Within DFT (r2SCAN), HfSc3Zr2 [Pmmn] is found to have an elastic modulus c44 of 11.4 GPa, an elastic modulus c55 of 51.3 GPa and an elastic modulus c66 of 45.4 GPa.